With HSE06 on r2SCAN geometries, we obtain for a Zn atom (neighbours O at 1.90, 2.02, 2.03, 2.15 and 2.35 Å; nearest metal Zn at 2.72 Å; 3.85 Å from the defect) at interstitial H (charge 0; as H on metal; nearest metals Zn at 1.7 Å, Ga at 2.2 Å, Zn at 2.8 Å, Ga at 2.8 Å and Ga at 3.0 Å) in InGaZnO4 (amorphous) (remark: a learned potential made the glass; this form is never the stable one in HSE06) an atomic s spin population ρs in the PAW sphere of -0.001 electrons, a p-electron spin moment of the atom within its PAW sphere of -0.001 electrons and a d spin density integrated over the atom's PAW sphere of 0.003 electrons.
With HSE06 on r2SCAN geometries, we obtain for ZnO (P63mc) with Sc on 6.25% of the Zn sites (2.6×10²¹ cm⁻³) (periodic array of neutral dopants, at the undoped r2SCAN lattice, no spin-orbit coupling) (remark: not checked against measurements) a shift of the valence band maximum on doping, referenced to the host atomic cores of -0.033 eV, a spectral weight retained by the valence band edge of 77 %, a VBM weight on Sc of 0.1 %, a CBM shift upon doping, with host-core alignment of -0.217 eV, a spectral weight retained by the conduction band edge of 98 % and an atom-projected weight of Sc at the conduction band edge EC of 2.3 %.
Calculations on the reaction Ru(tmm)(CO)3 → Ru(tmm)(CO)2* + CO (Ru(tmm)(CO)3 = tricarbonyl(trimethylenemethane)ruthenium) at a full inhibitor layer of trimethoxy(propyl)silane (bound by Si(nPr)(OMe)3 + H* → SiC5H13O2* + CH4O; 2.8 per nm²), less one molecule per cell, on OH-terminated amorphous SiO2 (4.1 OH nm⁻²) (1.45 nm² slab cell, gas phase at 10 Pa) with transition-state theory on optB88-vdW//r2SCAN+rVV10 (remark: not checked against measurements; an unconfirmed saddle; one patch of a glass that a learned potential made; the separated products may be too high; the slab has a lower form; with estimated vibrations) yield a base-10 logarithm of the per-site net rate in s⁻¹ at 150 °C, assuming no competing reactions of -11.2, a base-10 logarithm of the per-site net rate in s⁻¹ at 250 °C, assuming no competing reactions of -9.4 and a base-10 logarithm of the per-site net rate in s⁻¹ at 350 °C, assuming no competing reactions of -8.1.
Calculations on the reaction cyclo[C(CHCH3)CHCHCHCH]* + O* → cyclo[C(CHCH2)CHCHCHCH]* + OH* on Ru(0001) with r2SCAN+rVV10//rev-vdW-DF2 (remark: the same calculation in rev-vdW-DF2 missed its lab check) yield an Ea relative to separately adsorbed reactants of 1.58 eV.
With r²SCAN, we obtain for a complex of a C antisite on the Si site and substitutional O on the C site in 4H-silicon carbide (P63mc, No. 186) (4H polytype, charge 0, on the Si site with 4 C at 1.88 to 1.89 Å and the C site with 4 Si at 1.88 to 1.90 Å, atom: Si with 1 O at 1.83 Å and 3 C at 1.85 to 1.86 Å, 1.8 Å from the defect) a ground-state q_Bader(Si) of 2.81 e and a change in Si Bader charge relative to the perfect crystal of 0.08 e.
Calculations on an O atom (bonded to 1 In and 3 Zn; 3.97 Å from the defect) at an O vacancy holding two H (charge +2; as one H on metal and a hydroxyl; the missing O was bonded to 2 In and 1 Ga; nearest metals Ga at 1.7 Å, In at 2.1 Å, Zn at 3.2 Å, In at 3.3 Å and Zn at 3.4 Å) in amorphous 5:1:6 indium-gallium-zinc oxide with HSE06 on r2SCAN geometries (remark: such values missed their lab check; a learned potential made the glass) yield a ¹⁷O NMR quadrupolar coupling parameter C_Q of -1.94 MHz.
Calculations on the reaction Si-H* + SiH3Me → Si-SiH2Me* + H2 (SiH3Me = methylsilane) on Si0.5Ge0.5(100)-(2×1), with one H on each dimer atom (1.22 nm² cell, gas at 10 Pa) with transition-state theory on ωB97M-V//r2SCAN+rVV10 (remark: r2SCAN+rVV10 missed its lab check on sticking probabilities; one random arrangement of the alloy; other bonds change too; with estimated vibrations) yield a base-10 logarithm of the per-site net rate in s⁻¹ at 150 °C, assuming no competing reactions of -25.7, a base-10 logarithm of the per-site net rate in s⁻¹ at 250 °C, assuming no competing reactions of -20.6, a base-10 logarithm of the per-site net rate in s⁻¹ at 350 °C, assuming no competing reactions of -17.1 and a base-10 logarithm of the per-site net rate in s⁻¹ at 450 °C, assuming no competing reactions of -14.5.
With ωB97M-V//ωB97X-D3(BJ), we obtain for the gas-phase dissociation Ru(allyl)Br(CO)2⁻ → Ru(allyl)Br(CO)⁻ + CO (remark: not checked against measurements) a ΔE_diss(0 K) of 1.31 eV.
Calculations on Mg on Al's site in theta-Al2O3 (C2/m) (in its lowest form at each charge) with HSE (remark: not checked against measurements) yield a min eig(Pij), elastic dipole tensor, q = -1, EF − E_VBM = 0 (positive for expansion) of 6.0 eV, a middle of the three eigenvalues of the elastic dipole P, charge state q = -1, Fermi level pinned at the VBM, P > 0 for expansion of 6.1 eV and a largest principal value of the elastic dipole tensor in charge state -1 with the Fermi level at the VBM (positive for lattice expansion) of 8.4 eV.
With PBE0-D3(BJ)//ωB97X-D3(BJ), we obtain for the gas-phase dissociative ionization e⁻ + CFBr2 → CFBr⁺ + Br + 2 e⁻ (remark: not checked against measurements) a thermodynamic threshold (T = 0 K) of 11.82 eV.
Calculations on lanthanum and molybdenum co-doped HfO2, monoclinic P21/c polymorph, 6.25% and 3.12% of cation sites respectively (zero stress, one Hf29La2MoO64 special quasirandom structure (SQS)) with GGA-PBEsol (remark: not checked against measurements) yield a one third of the trace of the optical dielectric tensor of 5.11.
Calculations on the arsenic–mercury neutral-atom pair in isolation (lowest unrestricted SCF solution located) with scalar-relativistic CCSD(T) (remark: unlike r2SCAN's) yield a difference between the numbers of majority- and minority-spin electrons at 2.2 Å of 1.